{"compound": "B20-type MnGe", "experiment": "saturation moment per atom = 0.95 μB (B20, in a saturating field, 5 K, approximate; field-induced technical saturation above about 13 T, helimagnet, magnetization curves)", "method": "DFT-LDA", "magnetic moment [μB/atom]": 0.49}
{"compound": "TaNbWC3", "space_group": "I4mm", "system": "(110) surface, 4.4 Å film", "method": "MS2", "remark": "doubtful: it includes the strain energy of another functional's geometry", "specific surface energy [J m-2]": 1.63}
{"compound": "orthorhombic ZnSiN2", "space_group": "Pna21", "system": "(100) surface, 5.2 Å film", "method": "DFT (PBEsol)", "electron affinity [eV]": 3.32}
{"compound": "HfTiSi4(110) slab", "space_group": "F222", "system": "8.5 Å thick", "method": "PET-MAD-S 1.6 (machine-learned potential)", "specific surface energy [J m-2]": 2.29}
{"compound": "NaAgCl2", "space_group": "P4/mmm", "system": "(110) surface, 11.0 Å film", "method": "DFT (PBEsol)", "IP [eV]": 5.07}
{"compound": "rhombohedral BiFeO3", "system": "V_{Bi} (q = 0) center, calculated in a cell of 30 atoms", "method": "optB88-vdW", "theoretical energy gap between occupied and unoccupied states [eV]": 0.000}
{"compound": "Zr2NiZnAl2(010) slab", "space_group": "C2/m", "system": "5.7 Å thick", "method": "vdW-DF-C09", "theoretical electronic band gap [eV]": 0.00}
{"compound": "PbHgSeTe", "space_group": "P63mc", "system": "two-dimensional crystal, layer number N = 1", "method": "PBE+D3(BJ)", "mean nearest-neighbour (NN) spacing [Å]": 2.811, "vertical distance between the top and bottom atoms [Å]": 5.396, "cell length a [Å]": 4.382}